Computed values

Y3In3ZrTe8 (R-3m), La substituting for Y, 1 in 6 by hybrid DFT (HSE06) → calculated HOMO-LUMO gap 0.016 eV
Sc5RhGa4 (P4/mmm), (101) face, 12.9 Å thick layer by GAM (remark: doubtful) → density of states within about 0.2 eV of the Fermi energy 0.591 states/eV per atom
tricalcium divanadate (C2/m), Hf atom occupying a vanadium lattice site, 1 of 8 replaced by r²SCAN+D3(BJ)-ATM → cell spin magnetic moment 1 μB, largest atomic spin magnetic moment 0.722 μB
CoAl6Ge2 (P-62m), (10-10) surface, 23.0 Å film by DFT (r2SCAN) → γ_surf 0.76 J/m²
MoRu3Ni4 (Cm) by hybrid DFT (HSE06) → density of states within about 0.4 eV of the Fermi energy 0.750 states/eV per atom
B1 strontium monoxide, As atom occupying an O lattice site, 1 of 16 replaced by hybrid DFT (HSE06) → calculated widest band gap in the vicinity of the Fermi level 2.874 eV, calculated HOMO-LUMO gap 0.000 eV, largest atomic spin magnetic moment 0.364 μB; vs observed: undoped SrO (Fm-3m): band gap 5.8 eV
Co2Ni4Cu3Pt (C2) by DFT (PBEsol) → calculated band gap 0.00 eV
Ta4CuGa (P4/mcc), Ti atom occupying a Ta lattice site, 1 of 16 replaced by r²SCAN+SOC (remark: doubtful: it includes the strain energy of another functional's geometry) → substitutional energy -0.13 eV